Computed values

crystal	symmetry	method	result
SnCN2	Pna21, orthorhombic	r²SCAN	calculated E_gap 2.37 eV
LiB3	I4/mcm, tetragonal	r²SCAN	formation energy -0.27 eV atom⁻¹
KSnSeCl	Pmn21, orthorhombic	r²SCAN+rVV10	DOS effective mass of electrons mde 1.03 m_e; electron effective mass in the lightest direction 0.15 m_e; CB to CB+1 separation ΔE at the CBM k-point 0.91 eV; hole DOS mass 1.03 m_e; smallest principal effective mass of holes 0.17 m_e; splitting between the top two valence bands at the VBM 0.74 eV
BaSrNb2O6	P4/mmm	r²SCAN	mean atomic volume 13.5 A^3/atom
Si(OH)F3	P-1	HSE	calculated E_gap 9.22 eV
CsGaO2	Fd-3m, cubic	r²SCAN	clamped-ion dielectric permittivity ε(∞) 3.22; min. optical phonon freq. (Γ point) -137 cm^-1; ω_max(Γ) with LO–TO splitting 898 cm^-1
Bi2Sn2Te5	P-3m1, trigonal	optB86b-vdW	crystallographic density Dx 7.05 g/cm^3; formation energy with respect to competing phases 37 meV atom⁻¹; density of states at the Fermi energy 0.06 per eV per atom
Ga9Sb7H2Te2	Amm2, orthorhombic	r²SCAN+D4	mean atomic volume 27.4 A^3/atom
BiI2Cl	Immm, orthorhombic	r²SCAN+rVV10	mean atomic volume 38.9 A^3/atom
LuHg2	I4/mmm	r²SCAN	crystallographic density Dx 13.80 g/cm^3; cohesive energy Ec 2.09 eV atom⁻¹; density of states at the Fermi energy 0.435 per eV per atom
Mn2FeNi	P4mm, tetragonal	r²SCAN	mean atomic volume 12.7 A^3/atom
AgCdPS4	I-4	r²SCAN+rVV10	effective mass of electrons 0.32 m_e